Q: What does RPBE on r2SCAN geometries give for the point defect Pd_{i} in cubic titanium carbide (TiC) (space group Fm-3m, #225) (remark: not checked against measurements; it pushes an atom of C off its site)?
A: The solution energy of Pd relative to bulk Pd is 6.17 eV.

Q: What does RPBE on r2SCAN geometries give for the point defect Ga_{i} in orthorhombic rhodium silicide (RhSi) (space group Pnma, #62) (remark: not checked against measurements; it pushes an atom of Si off its site)?
A: The solution energy of Ga relative to bulk Ga is 2.31 eV.

Q: What does DD-PBE0 on r2SCAN geometries give for an additional cobalt atom in the amorphous GeSe matrix (charge +2, Fermi level at mid-gap, mean over cells' lowest sites) (remark: not checked against measurements; a learned potential made the glass)?
A: The insertion energy relative to an isolated Co atom is -4.04 eV.

Q: What does r2SCAN meta-GGA give for Mn on Ir's site in IrO2 (space group P42/mnm) (remark: not checked against measurements)?
A: The dissolution energy of Mn with elemental bulk Mn and Ir as reference states is -2.93 eV.

Task: estimate the optB86b-vdW on r2SCAN geometries result for the point defect Os_{N} in tetragonal niobium nitride (Nb4N3) (space group I4/mmm, #139) (the lowest of the inequivalent sites) (remark: not checked against measurements).
Answer: heat of solution of osmium (references: bulk Os, N2) 8.25 eV

Task: estimate the RPBE on r2SCAN geometries result for substitutional vanadium on the aluminum site in cubic Ru-Al compound RuAl (space group Pm-3m, #221) (rich limits set by the pure elements or spontaneous vacancies, ignoring other compounds) (remark: not checked against measurements).
Answer: V impurity formation energy in the Ru-rich limit, referenced to bulk V -1.28 eV and V impurity formation energy in the Al-rich limit, referenced to bulk V -0.01 eV

Task: estimate the optB86b-vdW on r2SCAN geometries result for the point defect Ti_{Pd} in hexagonal palladium silicide (Pd2Si) (space group P-62m, #189) (the lowest of the inequivalent sites) (remark: not checked against measurements).
Answer: dissolution energy of Ti with elemental bulk Ti and Pd as reference states 0.13 eV

Task: estimate the r2SCAN+rVV10 on rescaled r2SCAN geometries result for the point defect F_{i} in cubic niobium carbide (NbC) (space group Fm-3m, #225) (most stable site, F taken from HF with release of H2) (remark: not checked against measurements; the defect's cell may have distorted, which slightly raises its energy).
Answer: heat of solution without zero-point correction 4.07 eV and dissolution energy with r2SCAN zero-point correction 4.01 eV